DFT results

We ran one-shot HSE06 on r2SCAN+rVV10 orbitals and geometries on an isolated slab with 8 metal-atom layers built from bulk ferroelectric Pca21 ZrO2 in the (110) orientation (polar axis [001], NH3-covered surfaces (1 NH3/37 Å² each)) (remark: not checked against measurements) and found that its surface energy (mean of both faces, relative to the crystal and free NH3 at 0 K) is 1.0 J/m², its energy relative to the bulk monoclinic (P21/c) phase and free NH3 at 0 K is 340.2 meV per cation, its energy of the crystal that it was cut from relative to the bulk monoclinic (P21/c) phase is 62.4 meV per cation and its energy change from the bare film (per NH3 taken up, negative if favorable) is -1.330 eV.
When cobalt monosilicide(100) in #198 (outer planes as cut: Si/Co/Co/Si at depths of 0.0/0.1/1.3/1.4 Å) is calculated with optB88-vdW//rev-vdW-DF2 (remark: not checked against measurements), the surface energy is 2.5 J/m².
We ran r2SCAN+rVV10//rev-vdW-DF2 on the (10-10) surface of Ti5Si3 in P63/mcm (outer planes as cut: Si2/Si2/Ti2/Ti2 at depths of 0.0/1.4/1.8/2.3 Å) (remark: not checked against measurements) and found that its surface energy (at mid-range chemical potentials) is 4.0 J/m².
We ran rev-vdW-DF2 on the (211) surface of Mo3Al in Pm-3n (outer planes as cut: Mo2/Al2Mo2/Mo2/Mo2 at depths of 0.0/0.5/1.0/2.0 Å) (remark: not checked against measurements) and found that its surface energy is 3.1 J/m².
We ran r2SCAN+rVV10 on rescaled PBEsol geometries on the (5 4 -1) surface of molybdenum in #229 (off-cut from (110), not reconstructed) (remark: not checked against measurements) and found that its surface energy is 3.5 J/m².
We ran PBEsol on r2SCAN+rVV10 geometries on an isolated slab with 5 metal-atom layers built from bulk P42/nmc HfO2 in the (101) orientation (indexed with a = 3.6 Å, b = 3.6 Å, c = 5.2 Å, coverage of 2 H2O per 45 Å² on each surface) (remark: the same calculation in r2SCAN+rVV10 missed its lab check; it may have no barrier to the lower form; only metastable) and found that its surface energy (mean of both faces, relative to the crystal and free H2O at 0 K) is 0.2 J/m² and its energy change from the bare film (per H2O taken up, negative if favorable) is -1.470 eV.
When a free-standing (001) film of 8 cation layers cut from monoclinic (P21/c) Hf0.5Zr0.5O2 (Hf and Zr in alternate planes, with 2 × (O replaced by 2 F) on each face per 27 Å² cell) is calculated with r2SCAN on r2SCAN+rVV10 geometries (remark: not checked against measurements), the surface energy (mean of both faces, relative to the crystal and free HF and H2O at 0 K) is -1.1 J/m², the energy relative to the bulk monoclinic (P21/c) phase and free HF and H2O at 0 K is -227.8 meV per cation, the energy of the crystal that it was cut from relative to the bulk monoclinic (P21/c) phase is 0.3 meV per cation, the energy change from the bare film (per O replaced by 2 F, taking up HF and giving off H2O, negative if favorable) is -2.303 eV and the magnitude of the difference between its faces' vacuum levels is 0.08 eV.
We ran r2SCAN on r2SCAN+rVV10 geometries on a substrate-free ultrathin film of anatase-type TiO2 (parent space group I41/amd, (101) orientation, 4 cation layers) (2×1 slab, coverage of 4 H2O per 39 Å² on each face) (remark: the same calculation in r2SCAN+rVV10 missed its lab check) and found that its surface energy (mean of both faces, relative to the crystal and free H2O at 0 K) is -0.7 J/m² and its energy change from the bare film (per H2O taken up, negative if favorable) is -0.819 eV.